Calculations on Cu3InTiSe4 (space group P21/m) with r²SCAN yield an occupied Ti 3d band centre relative to the VBM of -2.48 eV, a number of 4p electrons per selenium atom in filled states of 4.7 and an occupied Se 4p band centre relative to the VBM of -3.36 eV.